Calculated properties

SiGe (F-43m) with B on 0.926% of the Si sites (2.2×10²⁰ cm⁻³), ordered alloy, periodic array of neutral dopants, at the undoped r2SCAN lattice, no spin-orbit coupling | LAK on r2SCAN geometries (remark: not checked against measurements) | Fermi level below the valence band edge (undoped host with as many holes in jellium) 0.134 eV
As-doped 2H-WSe2 (P63/mmc) with 2.08% of Se sites substituted (6.7×10²⁰ cm⁻³), periodically doped bulk layered solid, neutral dopants, cell held at the pristine r2SCAN+rVV10 size and shape, no spin-orbit interaction | TASK on r2SCAN+rVV10 geometries (remark: not checked against measurements; the sampled k-points may miss some valleys) | Fermi level below the valence band edge (undoped host with as many holes in jellium) 0.300 eV